Computed values

At the r2SCAN+rVV10 level, an F atom (bonded to 2 Zn of the surface) of reacted HF (split into F (on Zn) and H (on O)) on pristine wurtzite ZnO(10-10) (0.75 nm⁻² coverage) (remark: other products may be lower) shows a minimum F–Zn bond distance to the substrate of 1.94 angstrom, a max. F-Zn bond length (adsorbate-substrate) of 2.07 angstrom and a perpendicular height above the outermost heavy atom of the adsorbate-free substrate of 1.4 angstrom.